Calculated properties

A (010)-oriented surface of GaNbO$_{4}$ (space group Pnc2) (4.7 Å thick layer) was studied in r²SCAN, where its EA equals 5.01 eV.